Task: estimate the PBEsol on rescaled r²SCAN geometries result for an interstitial oxygen atom paired with a substitutional sulfur atom on the ruthenium site in elemental ruthenium (Ru) [P6$_3$/mmc] (96-site cell, d$_{pair}$ = 4.13 Å, 1 host neighbor in common, CN(O–Ru) = 4) (remark: not checked against measurements; the interaction reaches far, so further shells and periodic images may matter).
Answer: binding energy E$_b$ (positive values indicate an attractive interaction) 0.777 eV

Task: estimate the r²SCAN result for O-site vacancy in 1:1 Ga:Sn amorphous oxide (cation atomic ratio) (E$_F$ = E$_{CBM}$, μ = ½E(O$_2$)) (remark: a learned potential made the glass; not checked against measurements; some of its traps are shallow in r2SCAN, and may ionise in a larger cell; at some sites another trap is over 1 eV lower).
Answer: standard deviation of the formation energy over sites, charge state 0 0.57 eV

Task: estimate the GGA-PBEsol result for (In, F) co-doped anatase TiO$_2$ (1 In_Ti + 1 F_O in 16 f.u.) (lowest-energy ordering found, stress-free Pmm2 structure, ideal anatase setting with a ≤ b) (remark: not checked against measurements).
Answer: cell parameter a 3.780 Å, lattice constant b 3.781 Å, lattice parameter c 9.733 Å and cell volume per formula unit 34.78 Å³

Q: What does RPBE give for diffusion of the interstitial H along the (101) twin boundary in C54 TiSi2 (with a the shortest axis and c the longest) (remark: not checked against measurements)?
A: The energy barrier to migration along [010] is 0.43 eV, the energy barrier to migration along [$\bar{1}$01] is 0.42 eV, the excess migration barrier over bulk for the easiest direction is 0.04 eV and the migration barrier in the easiest direction minus the bulk's, plus the segregation energy is 0.10 eV.

Task: estimate the HSE06 result for a Zn-for-Ti substitution in tetragonal strontium titanium trioxide (net spin moment: 1 μB for charge -1, 0 μB for charge -2) (remark: one charge is never the lowest (negative U); depends on the cell's size; the host itself traps this carrier about as well; may include a distortion of the host itself).
Answer: trap level E$_t$ − E$_v$ (-2/-1) 0.32 eV and trap depth E$_c$ − E$_t$ (-2/-1) 3.03 eV

Q: What does r²SCAN+rVV10 give for a single Hf adatom at an A step (with a square microfacet) of Ag(111) (remark: the adatom is metastable, as it's lower once it enters or rearranges the surface)?
A: The closest Ag contact distance at the base of the step is 2.69 Å, the net Bader charge at the bottom of the step is 1.30 e and the size of the Hirshfeld local spin moment at the step foot is 0.00 μ_B.

Q: What does r²SCAN with HSE06 band edges give for Au at an interstitial site in B-diniobium pentoxide [C2/c] (remark: a lower state may be missing)?
A: The ZPL (h⁺ capture at q = +2) is 2.22 eV, the Franck–Condon shift for hole capture at charge +2 is 1.22 eV, the average phonon energy for hole capture in charge state +2 is 49 meV, the lower-bound estimate of the Huang–Rhys parameter S for hole trapping in charge state +2 is 24.9, the classical barrier for nonradiative hole capture in charge state +2 is 0.21 eV and the 300 K emission peak width (FWHM) for capture of a VBM hole by the +2 charge state is 0.67 eV.

Q: What does r²SCAN give for the scandium osmium carbide Sc$_3$OsC$_4$ [Immm] (remark: not checked against measurements; the lattice has imaginary phonons at 295 K in one or more functionals)?
A: The C s contribution to the projected density of states at the Fermi level is 1 % and the C p-orbital share of the PDOS at E$_F$ is 37 %.

Task: estimate the PBEsol on r²SCAN geometries result for dissolved Ti in Nb2N [P-31m] (rich limits set by the pure elements or spontaneous vacancies, ignoring other compounds) (remark: the same calculation in r2SCAN missed its lab check).
Answer: equilibrium activation energy Q for diffusion via Nb vacancies in the Nb-rich limit, measured from its lowest-energy site 6.37 eV and activation energy for Nb-vacancy-mediated diffusion at equilibrium under N-rich conditions, referenced to the most stable site 4.76 eV

Task: estimate the r²SCAN with half a core hole result for an O atom (neighbours Ga at 1.82 Å (which has 4 O), Zn at 1.90 Å (4 O), In at 2.21 Å (6 O), In at 2.63 Å (6 O)) in amorphous phase of In-Ga-Zn-O with 2:1:3 cation stoichiometry (defect-free quenched configuration #3, spectral broadening 1 eV, measured ZnO peak used as the energy calibration standard) (remark: not checked against measurements; a learned potential made the glass).
Answer: O K-edge absorption cross section at the 1st of 3 peaks 1.02 Mb, absolute height of the 2nd of 3 peaks in the oxygen K-edge absorption spectrum 0.98 Mb and peak absorption cross section σ$_{peak}$ at the oxygen K edge (3rd peak out of 3) 0.46 Mb

Q: What does r²SCAN+rVV10//rev-vdW-DF2 give for the reaction NiCp(NO)* → Ni(cyclo[CCHCHCHCH])(NO)* + H* on Si-terminated NiSi2(111) precovered with 7.8 Cl per nm² (surface cell area 1.15 nm²) (remark: the same calculation in rev-vdW-DF2 missed its lab check on clean surfaces' barriers; the surface itself rearranges; the layer rearranges into a higher form than its reference, and a lower one may exist; any barrier to entering the layer is left out)?
A: The saddle-point energy with respect to the gaseous reactant is 1.98 eV.

Task: estimate the result of a mean-field microkinetic model on optB88-vdW//rev-vdW-DF2 (worse than guessing on published processes) for thermal ALD of Rh on Rh(100) from [RhCl(PF3)2]2, then O2 (doses: 10 Pa for 2 s then 100 Pa for 10 s, with 5 s purges) (remark: this model missed its lab check; saturation is unsure, as dense layers rebuild the surface; unlimited, CVD-like growth from an endless supply of gas, with solid RhO2 favoured).
Answer: net GPC (Rh, 400 °C) 1.8 atoms/nm²

Task: estimate the r²SCAN on HSE06 geometries result for a Ti-for-Hf substitution next to a Si-site vacancy in zircon-type hafnium(IV) silicate (charge -1, spin 1/2, about C2v symmetry, nucleus: Ti with 6 O at 1.75 to 2.37 Å, part of the defect, 3.43 Å from the atom with the most spin).
Answer: Voronoi atomic spin population ρ 0.000 electrons

Task: estimate the PBE0-D3(BJ)/SMD//B3LYP-D4 result for Sn-O bond breaking by HF(aq) in SnO$_2$ modeled as a Sn(OH)$_3$-OSn(OH)$_3$ cluster (1 further explicit water, etchant at 1 mol/L, an alternative to the lowest path found, a path on which the metal first binds the new group) (remark: this method missed its lab check; the metal has fewer neighbors than in many solids, so may react far more easily than its film; the metal may hold too few waters; ωB97M-V's barriers on metals are below measured ones; forms with a further bridge, which can be much lower, were left out).
Answer: Gibbs free energy barrier at 25 °C (largest rise from the reactants or any preceding minimum) 47.4 kJ mol⁻¹

Task: estimate the LAK on r²SCAN geometries result for an O atom (bonded to 2 Ga and 1 Zn; 3.52 Å from the defect) at an O vacancy with one H 4.8 Å away (charge -1; as H on metal; the missing O was bonded to 1 In and 2 Zn; the metals nearest to the vacant site are In at 1.4 Å, Zn at 2.0 Å, Zn at 2.5 Å, Zn at 3.1 Å and Zn at 3.3 Å) in amorphous phase of In-Ga-Zn-O with 1:1:2 cation stoichiometry (remark: such values missed their lab check; a learned potential made the glass; metals trap two of the electrons, and in HSE06 such forms are almost never as stable as charge +1).
Answer: ¹⁷O quadrupole coupling constant (C_Q) 5.12 MHz

Task: estimate the PBEsol on r²SCAN geometries result for Mn migration by the vacancy mechanism in AuAl2 [Fm-3m] (on Al's site, paired with a vacancy of Al) (remark: the same calculation in r2SCAN missed its lab check).
Answer: E$_a$ for diffusion at constant c$_v$ 0.95 eV

Q: What does harmonic transition-state theory on RPBE//rev-vdW-DF2 give for the elementary step *NH → *H + *N on the Al-terminated (100) surface of NiAl?
A: The log10 k$_f$(200 °C) in s⁻¹ is -3.2, the log10 k$_f$(300 °C) in s⁻¹ is -0.3, the log10 k$_f$(400 °C) in s⁻¹ is 1.8 and the log10 of the reverse rate constant in s⁻¹ at 300 °C, per site at unit coverages is -2.8.

Task: estimate the r²SCAN+rVV10 result for Ca-substituted polar orthorhombic HfO$_2$ with Ca on 6.25% of cation sites and 3.12% of the O sites vacant to compensate it ((001) film with ε$_{xx}$ = ε$_{yy}$ = +2% in the film plane, one Hf$_{30}$Ca$_2$O$_{62}$ SQS supercell, homogeneous reversal, former spacer layers carrying the polarization afterwards and former polar layers acting as spacers).
Answer: mean anion displacement relative to the cations 0.462 Å and effective charge of an anion over its travel -1.87 e

Q: What does RPBE//rev-vdW-DF2 give for Co(EtCp)2 adsorbed on Si-terminated CoSi2(111) precovered with 6.1 Co per nm² (surface cell area 1.49 nm²) (remark: the same calculation in rev-vdW-DF2 missed its lab check on clean surfaces; includes a transfer of charge that depends on the cell, and is probably overstated; it binds differently on the clean surface)?
A: The adsorption energy relative to that on the clean surface (positive = destabilized) is 0.42 eV.

Task: estimate the PBEsol on HSE06 geometries result for a Fe-for-Ga substitution next to an O-for-N substitution in wurtzite gallium mononitride (charge 0, spin 2, about Cs symmetry, nucleus: Ga with 4 N at 1.91 to 1.97 Å, 3.18 Å from the atom with the most spin, mean of 2 alike).
Answer: ⁶⁹Ga nuclear quadrupole coupling eQV_zz/h -9.83 MHz and Voronoi atomic spin population ρ 0.007 electrons

Task: estimate the RPBE on rescaled r²SCAN geometries result for N at an interstitial site in pentatitanium trisilicide (Ti$_5$Si$_3$) [P6$_3$/mcm] (minimum-energy position, CN = 6 (N–Ti), via dissociation of NH$_3$ into dissolved N and free H$_2$) (remark: not checked against measurements).
Answer: solution energy without ZPE correction -2.30 eV and solution energy including r2SCAN zero-point energy -2.72 eV

Task: estimate the HSE06 on r²SCAN+rVV10 geometries result for tetragonal (P42/nmc) Hf$_{0.5}$Zr$_{0.5}$O$_2$:Cr with Cr at a cation-site fraction of 18.8% and compensating V_O at an O-site fraction of 4.69% (zero pressure, one Hf$_{13}$Zr$_{13}$Cr$_6$O$_{61}$ SQS) (remark: not checked against measurements; the tetragonal cell is distorted, and is tetragonal only on average; an electronic state is unsure).
Answer: computed band gap E$_g$ (counting any defect levels) 3.32 eV

Q: What does RPBE//r²SCAN+rVV10 give for the etch step *NH + HF(g) → F (on 1 Ti) + *NH-H (HF splitting its H-F bond) on TiN(111), with a full layer of NH in the places of the next N (0.93 nm² cell) (remark: not checked against measurements)?
A: The adsorption energy of the reactant in the initial state, negative when bound is -0.15 eV.

Task: estimate the harmonic transition-state theory on r²SCAN+rVV10//rev-vdW-DF2 result for the conversion of cyclo[C(CH$_3$)N(CH$_3$)SiN(CH$_3$)]* into SiN(C(CH$_3$)(NCH$_3$))(CH$_3$)* on nickel(111) (remark: the same calculation in rev-vdW-DF2 missed its lab check on barriers).
Answer: log10 k$_f$(200 °C) in s⁻¹ 8.8, log10 k$_f$(300 °C) in s⁻¹ 9.6, log10 k$_f$(400 °C) in s⁻¹ 10.1 and log10 k$_r$ (s⁻¹) for the reverse reaction at 300 °C 6.4